## Ag1 Ta1 Ti2 (space group #123)
r²SCAN results
width of hyperbolic range: 0.00 eV
mean interband ε2 from 800 to 2500 nm: 50

## Cu2 Pt7 Sr3 (space group #166)
r²SCAN results
width of hyperbolic range: 0.00 eV
mean interband ε2 from 800 to 2500 nm: 32

## Ga3 Ge2 Y2 (space group #12)
r²SCAN results
width of hyperbolic range: 0.00 eV
mean interband ε2 from 800 to 2500 nm: 43

## BaPdAuSn2 (space group P4/nmm)
r²SCAN results
width of hyperbolic range: 0.00 eV
mean interband ε2 from 800 to 2500 nm: 32